Relaxed structures from a DFT study of Si on Ga's site next to Te on P's site in GaP (F-43m)

They can include metastable forms, forms that only their symmetry keeps from distorting, and reference structures, such as a clean host or a free molecule. Many lattices were held, and may come from another functional. Learned potentials proposed many of the starting structures, and made any amorphous part.

A supercell with the defect (107 Ga, 107 P, 1 Si and 1 Te atoms), relaxed in r2SCAN:
216
Lattice="0 0 16.3558 0 16.3559 0 -16.3559 0 0" pbc="T T T"
Ga -10.9 0.004 -0.001
Ga -5.455 0.005 0
Ga -13.622 2.725 0.003
Ga -8.182 2.722 -0.001
Ga -2.727 2.725 -0.002
Ga -10.903 5.444 0.003
Ga -0.018 5.454 0.004
Ga -13.632 8.196 0.004
Ga -10.902 10.905 -0.001
Ga -8.183 13.633 0
P -4.12 12.299 1.347
P -14.989 1.36 1.36
P -9.533 1.355 1.363
P -4.089 1.364 1.363
P -12.242 4.064 1.361
P -6.822 4.078 1.366
P -1.36 4.079 1.366
P -14.978 6.8 1.366
P -9.538 6.811 1.36
P -4.118 6.797 1.354
P -12.256 9.538 1.366
P -6.822 9.542 1.362
P -14.974 12.296 1.354
P -9.542 12.268 1.363
P -12.256 15 1.366
P -6.824 15.002 1.359
P -1.364 15 1.362
Te -1.231 9.408 1.495
Ga -13.627 0.001 2.727
Ga -8.179 0.001 2.729
Ga -2.729 0.003 2.729
Ga -16.346 2.713 2.735
Ga -10.891 2.713 2.727
Ga -5.447 2.728 2.73
Ga -13.606 5.429 2.738
Ga -8.179 5.449 2.727
Ga -2.722 5.454 2.708
Ga -10.891 8.169 2.735
Ga -5.461 8.18 2.723
Ga -13.632 10.9 2.708
Ga -8.181 10.907 2.729
Ga -10.905 13.625 2.73
Ga -5.471 13.649 2.73
Ga -0.002 13.639 2.723
Ga -2.827 11.005 2.798
Si -15.601 7.423 3.481
P -12.259 1.357 4.091
P -6.812 1.363 4.09
P -1.365 1.36 4.092
P -14.987 4.065 4.095
P -9.534 4.081 4.091
P -4.077 4.096 4.088
P -12.242 6.809 4.095
P -6.815 6.814 4.09
P -1.36 6.8 4.104
P -14.978 9.538 4.104
P -9.538 9.544 4.092
P -4.118 9.55 4.107
P -12.274 12.255 4.088
P -6.82 12.272 4.091
P -1.371 12.296 4.107
P -14.992 14.993 4.09
P -9.541 14.991 4.09
P -4.094 14.998 4.091
Ga -5.446 5.454 5.45
Ga -2.722 8.196 5.45
Ga -0.018 10.9 5.45
Ga -5.455 0.003 5.455
Ga 0.001 0.001 5.455
Ga -13.627 2.712 5.455
Ga -8.174 2.724 5.454
Ga -2.723 2.725 5.459
Ga -16.343 5.43 5.474
Ga -10.89 5.449 5.455
Ga -13.607 8.165 5.474
Ga -8.179 8.177 5.455
Ga -10.903 10.901 5.46
Ga -5.473 10.911 5.47
Ga -13.632 13.624 5.45
Ga -8.18 13.633 5.456
Ga -2.733 13.651 5.47
Ga -10.902 16.352 5.454
P -14.99 1.357 6.823
P -9.54 1.363 6.816
P -4.09 1.362 6.815
P -12.267 4.09 6.814
P -6.809 4.09 6.814
P -1.364 4.064 6.84
P -14.987 6.809 6.84
P -9.534 6.813 6.823
P -4.077 6.816 6.808
P -12.242 9.542 6.84
P -6.822 9.538 6.826
P -1.36 9.538 6.825
P -14.994 12.255 6.808
P -9.54 12.268 6.815
P -4.092 12.27 6.819
P -12.267 14.987 6.814
P -6.816 14.994 6.816
P -1.359 15 6.826
Ga -8.179 0.001 8.179
Ga -2.726 0.004 8.181
Ga -10.905 2.728 8.176
Ga -5.45 2.726 8.178
Ga 0.001 2.713 8.191
Ga -13.626 5.449 8.191
Ga -8.174 5.449 8.18
Ga -2.723 5.444 8.178
Ga -16.346 8.169 8.19
Ga -10.891 8.177 8.191
Ga -5.447 8.174 8.176
Ga -13.622 10.901 8.178
Ga -8.182 10.904 8.181
Ga -2.727 10.905 8.179
Ga -16.351 13.625 8.176
Ga -10.903 13.629 8.178
Ga -5.455 13.633 8.18
Ga -13.627 16.352 8.18
P -12.265 1.363 9.541
P -6.815 1.363 9.54
P -1.362 1.355 9.548
P -14.99 4.081 9.547
P -9.54 4.088 9.541
P -4.09 4.089 9.542
P -12.259 6.812 9.547
P -6.813 6.814 9.54
P -1.366 6.811 9.544
P -14.989 9.544 9.544
P -9.533 9.54 9.548
P -4.089 9.541 9.54
P -12.266 12.268 9.542
P -6.817 12.269 9.54
P -1.363 12.268 9.54
P -14.992 14.991 9.54
P -9.541 14.993 9.54
P -4.091 14.995 9.54
Ga -16.353 0.001 10.903
Ga -10.903 0.001 10.903
Ga -5.453 0.001 10.903
Ga -13.627 2.724 10.907
Ga -8.179 2.725 10.903
Ga -2.726 2.722 10.9
Ga -10.902 5.449 10.908
Ga -5.455 5.448 10.901
Ga 0.001 5.449 10.903
Ga -13.627 8.177 10.903
Ga -8.179 8.175 10.903
Ga -2.729 8.175 10.9
Ga -16.352 10.907 10.9
Ga -10.9 10.904 10.9
Ga -5.455 10.904 10.899
Ga -13.626 13.633 10.901
Ga -8.178 13.631 10.903
Ga -2.726 13.633 10.899
P -14.992 1.364 12.269
P -9.541 1.363 12.266
P -4.091 1.364 12.264
P -12.267 4.089 12.272
P -6.816 4.088 12.265
P -1.359 4.078 12.26
P -14.992 6.814 12.267
P -9.541 6.814 12.269
P -4.094 6.813 12.262
P -12.256 9.537 12.26
P -6.824 9.544 12.258
P -1.364 9.542 12.259
P -14.991 12.272 12.262
P -9.542 12.269 12.264
P -4.093 12.271 12.26
P -12.266 14.994 12.265
P -6.816 14.994 12.265
P -1.366 15.002 12.258
Ga -13.626 0.003 13.627
Ga -8.179 0.001 13.628
Ga -2.726 0.005 13.627
Ga -16.351 2.728 13.635
Ga -10.903 2.725 13.631
Ga -5.455 2.724 13.627
Ga -8.18 5.448 13.627
Ga -2.733 5.434 13.608
Ga -13.631 5.454 13.636
Ga -10.905 8.174 13.635
Ga -5.471 8.174 13.61
Ga -0.002 8.18 13.621
Ga -13.611 10.911 13.608
Ga -8.183 10.904 13.627
Ga -2.728 10.906 13.612
Ga -16.352 13.649 13.61
Ga -10.902 13.633 13.627
Ga -5.454 13.632 13.628
P -12.266 1.362 14.991
P -6.817 1.364 14.991
P -1.363 1.364 14.992
P -14.994 4.096 15.005
P -9.54 4.089 14.991
P -4.092 4.085 14.99
P -12.274 6.816 15.005
P -6.82 6.813 14.987
P -1.371 6.797 14.963
P -14.974 9.55 14.964
P -9.542 9.541 14.992
P -4.12 9.556 14.961
P -12.262 12.27 14.99
P -6.822 12.271 14.988
P -1.378 12.298 14.961
P -14.991 14.998 14.987
P -9.542 14.995 14.991
P -4.093 15 14.988
Ga -5.473 5.434 16.349
Ga -2.827 8.106 16.254
Ga -16.284 11.005 16.254
Ga -13.611 13.651 16.349
Ga -16.352 0.003 16.353
Ga -8.181 8.175 16.353
Ga -5.469 10.906 16.354
Ga -2.728 13.647 16.354
